PBEsol predicts that Pd9Ni2Te (P4/mmm) has a near-Fermi-level density of states (DOS, window half-width ≈ 0.4 eV) of 1.339 states/eV per atom, a spin polarization P close to the Fermi level of -29.09 % and a max. atomic spin moment ms of 0.704 μB.
HISS predicts that a Pt_Pd center in PdCoO₂ delafossite (doped with 14.3% platinum) has a near-Fermi-level density of states (DOS, window half-width ≈ 0.4 eV) of 0.071 states/eV per atom.
HSE06 predicts that N substituting for C (site 2 of 6) in Ti2Ta2AlC3 (P3m1) (16.7% N) has a near-Fermi-level density of states (DOS, window half-width ≈ 0.4 eV) of 0.263 states/eV per atom.
r2SCAN gives Mg substituting for Cu (next to 4 Al and 4 Cu) in beta1-Cu3Al (Fm-3m) (1 in 24) a near-Fermi-level density of states (DOS, window half-width ≈ 0.4 eV) of 0.266 states/eV per atom.